First-principles data

*C2H4 → *CH2CH + *H on CH*-precovered Ru(0001), 9.8 CH* nm⁻², supercell area of 1.02 nm² by optB88-vdW//rev-vdW-DF2 (remark: the same calculation in rev-vdW-DF2 missed its lab check on clean surfaces' barriers; any barrier to entering the layer is left out) → TS energy vs. gas-phase reactant -0.35 eV
surface reaction MoO2Cl2_ads → MoOCl2_ads + O_ads on Mo(110) with 10.7 × 10¹⁴ cm⁻² of preadsorbed O, supercell area of 1.12 nm² by rev-vdW-DF2 (remark: this method missed its lab check on clean surfaces' barriers; the layer has a lower arrangement that the search missed; the barrier may be far too high, as the path may not begin at the reactant's lowest pose; the layer rearranges into a higher form than its reference, and a lower one may exist) → TS energy vs. gas-phase reactant -2.10 eV, E_TS(covered) − E_TS(clean), both relative to the gas phase 2.60 eV